Simulation summary

compound, symmetry, case, method, remark, surface energy [J/m2]
Sc₂TiSiO₇, Cm, "(010) surface plane, slab thickness = 13.0 Å", PW91, doubtful: it includes the strain energy of another functional's geometry, 1.28